HgSb2SeSCl2 in No. 8, biaxial ε∥ = -1%, (100) plane | HSE06 | largest Hg–ligand distance in the first coordination shell 3.883 Å
Cd4ZnHgSe5Te in Cm, +1.5% uniaxial strain along [001] | HSE06 | largest Hg–ligand distance in the first coordination shell 2.785 Å | ⟨ε⊥⟩ -0.547 %
C16H10HgN4O2 in P-1, at 2 GPa | r²SCAN+D3(BJ) | largest Hg–ligand distance in the first coordination shell 2.044 Å | volumetric change -9.078 %
Cd5HgS3TeSe2 in No. 8, biaxial ε∥ = -0.8%, (001) plane | HSE06 | largest Hg–ligand distance in the first coordination shell 2.650 Å | out-of-plane strain ε⊥ for the (001) orientation 0.918 %
Hg3Cu7 in C2/m, +3% uniaxial strain along [001] | r2SCAN | largest Hg–ligand distance in the first coordination shell 2.946 Å | ⟨ε⊥⟩ -1.185 %
KAgHgS2 in C2/m, +3% biaxial strain in the (010) plane | HSE06 | largest Hg–ligand distance in the first coordination shell 2.554 Å | out-of-plane strain ε⊥ for the (010) orientation -1.354 %